DFT results

We ran B3LYP-D4/C-PCM on the third transition state in the aqueous cleavage of the Si-O bond of Si-OH at a corner of the cage Si4O6, whose other corners bear H (a cluster model of SiO2) by water (3 further explicit waters, in pure water, associative path; at this point: H transfer) and found that its Si–O distance to the leaving group is 1.797 Å and its imaginary-mode frequency νi (magnitude) is 437 cm^-1.

When the first intermediate in the aqueous cleavage of the Si-O bond of SiF2-O in the ring SiF2O(SiH2O) (a cluster model of strained SiO2) by H3PO4 (3 further explicit waters, etchant at 1 mol/L, associative path; at this point: adduct) is calculated with B3LYP-D4/C-PCM, the Si–O distance to the leaving group is 1.703 Å.

We ran B3LYP-D4/C-PCM on the intermediate in the aqueous cleavage of the Si-O bond of Si(OSiH3)(OH)F-OSiH3 (a cluster model of SiO2) by OH⁻ with N(CH3)4⁺ (3 further explicit waters, etchant at 1 mol/L, its parts already together, associative path; at this point: adduct) and found that its Si–O distance to the leaving group is 1.746 Å.

When IM2 in H₃PO₄-assisted H2O cleavage of the Si–O bond of the SiO₂ model cluster SiF₃–OSi(OSiH₃)₃ in water (3 further explicit waters, etchant at 1 mol/L, associative path; at this point: adduct) is calculated with B3LYP-D4/C-PCM, the Si–O distance to the leaving group is 1.655 Å.

We ran B3LYP-D4/C-PCM on the intermediate in the aqueous cleavage of the Si-O bond of Si(OSiH3)(OH)F-OSiH3 (a cluster model of SiO2) by H2PO4⁻ (3 further explicit waters, etchant at 1 mol/L, associative path; at this point: adduct) and found that its Si–O distance to the leaving group is 1.660 Å.

When the third transition state in the aqueous cleavage of the Si-O bond of Si(OH)2-O in the ring Si(OH)2O(SiH2O)3 (a cluster model of SiO2) by two HF (3 further explicit waters, etchant at 1 mol/L, its parts already together, associative path; at this point: Si-O breaks and 4 H transfers) is calculated with B3LYP-D4/C-PCM, the Si–O distance to the leaving group is 1.862 Å and the imaginary-mode frequency νi (magnitude) is 344 cm^-1.

We ran B3LYP-D4/C-PCM on the second transition state in the aqueous cleavage of the Si-O bond of SiF2-O in the ring SiF2O(SiH2O)3 (a cluster model of SiO2) by H3PO4 (3 further explicit waters, etchant at 1 mol/L, associative path; at this point: H transfer) (remark: a structure keeps a stray imaginary mode) and found that its Si–O distance to the leaving group is 1.844 Å and its imaginary-mode frequency νi (magnitude) is 31 cm^-1.

When the second intermediate in the aqueous cleavage of the Si-O bond of Si(CH3)2-O in the ring Si(CH3)2O(SiH2O) (a cluster model of a low-k organosilicate) by H3PO4 (3 further explicit waters, etchant at 1 mol/L, associative path; at this point: adduct) is calculated with B3LYP-D4/C-PCM, the Si–O distance to the leaving group is 1.842 Å.